DFT results

A neutral Na-site vacancy (site 1 of 2) in Na₂AgSbCl₆ (space group No. 146) (40-site supercell, all Δμ = 0 relative to the elemental phases) was studied in optB88-vdW (remark: doubtful: it includes the strain energy of another functional's geometry), where its ΔEf equals 3.82 eV.

A neutral Y-site vacancy (next to 3 Sn, 3 Te and 2 Y) in Y₁₀Sn₃Te₃ (space group No. 189) (32-site supercell, all Δμ = 0 relative to the elemental phases) was studied in PET-OMat-S (machine-learned potential), where its ΔEf equals 0.95 eV.

Within HSE06 hybrid DFT, a neutral Ti vacancy (next to 3 N) in Ti4Si2CN (space group P-3m1) (32-atom cell, from the pure elements) (remark: doubtful: it includes the strain energy of another functional's geometry) is found to have a ΔEf of 3.21 eV.

Within r2SCAN meta-GGA, neutral Zr on the Sc site in Sc₂ZrAl₅ (space group No. 139) (32-site supercell, all Δμ = 0 relative to the elemental phases) is found to have a ΔEf of -0.06 eV.

Within GGA-PBEsol, a neutral N-site vacancy in Ga₂NP (space group No. 115) (32-site supercell, all Δμ = 0 relative to the elemental phases) is found to have a ΔEf of 2.78 eV.

The neutral O self-interstitial in LiOH (anhydrous lithium hydroxide) (space group No. 129) (48-site supercell, all Δμ = 0 relative to the elemental phases) was studied in HSE06+D3(BJ) (remark: doubtful: it includes the strain energy of another functional's geometry), where its ΔEf equals 1.22 eV.

A neutral Pd-site vacancy (site 5 of 7) in Pd₁₄ZnAs (space group No. 38) (32-site supercell, all Δμ = 0 relative to the elemental phases) was studied in HSE06 hybrid DFT (remark: doubtful: it includes the strain energy of another functional's geometry), where its ΔEf equals 1.23 eV.

Within HSE06 hybrid DFT, neutral Hg on the Zn site (site 1 of 7) in ordered Hg₀.₁₂₅Zn₀.₈₇₅S (space group No. 8) (32-site supercell, all Δμ = 0 relative to the elemental phases) (remark: doubtful: it includes the strain energy of another functional's geometry) is found to have a ΔEf of 1.65 eV.

Within r2SCAN meta-GGA, the neutral La self-interstitial in La₂ZnO₂ (space group No. 139) (25-site supercell, all Δμ = 0 relative to the elemental phases) is found to have a ΔEf of 2.46 eV.

Within DFT-LDA, a neutral Y-site vacancy (site 5 of 5) in LaY₁₄Zr (space group No. 123) (32-site supercell, all Δμ = 0 relative to the elemental phases) (remark: doubtful: it includes the strain energy of another functional's geometry) is found to have a ΔEf of 2.29 eV.

Within HSE06 hybrid DFT, a neutral Y-site vacancy (next to 4 S and 2 Te) in Y₃Te₂S₂ (space group No. 2) (35-site supercell, all Δμ = 0 relative to the elemental phases) (remark: doubtful: it includes the strain energy of another functional's geometry) is found to have a ΔEf of 2.19 eV.

Within DFT-LDA, a neutral S-site vacancy in ordered Ga₀.₅Al₀.₅Se₀.₅S₀.₅ (space group No. 156) (36-site supercell, all Δμ = 0 relative to the elemental phases) (remark: doubtful: it includes the strain energy of another functional's geometry) is found to have a ΔEf of 4.13 eV.

Neutral Mg on the Rh site (14-fold site) in MgZr₃Rh₄ (space group No. 166) (32-site supercell, all Δμ = 0 relative to the elemental phases) was studied in PET-OMAD-S (machine-learned potential), where its ΔEf equals 1.92 eV.

A neutral K vacancy in KMnF2Cl2 (space group C2/m) (24-atom cell, from the pure elements) was studied in r²SCAN+rVV10 (remark: not the ground state; doubtful: it includes the strain energy of another functional's geometry), where its ΔEf equals 5.47 eV.

A neutral Hf-site vacancy in HfPtNi₄ (space group No. 216) (24-site supercell, all Δμ = 0 relative to the elemental phases) was studied in HSE06 hybrid DFT (remark: doubtful: it includes the strain energy of another functional's geometry), where its ΔEf equals 6.55 eV.

Within r²SCAN+rVV10, a neutral Ge-site vacancy (site 2 of 12) in Ge₆C (space group No. 160) (42-site supercell, μ_C at the C-rich limit) (remark: doubtful: it includes the strain energy of another functional's geometry) is found to have a ΔEf of 2.52 eV.